compound; symmetry; system; method; cell volume per atom [Å³/atom]
tetragonal La3FeAl2O9; P4/mmm; -1% biaxial strain in the (110) plane; SevenNet-0 (machine-learned potential); 11.3